First-principles data

When adsorbed CH₃N(CH₃)CHO on Cu(111) is calculated with rev-vdW-DF2, the minimum adsorbate–surface O–Cu distance is 2.13 Å, the length of the longest C-N bond within the adsorbed species is 1.46 Å and the internal C-O bond length of the adsorbate is 1.25 Å.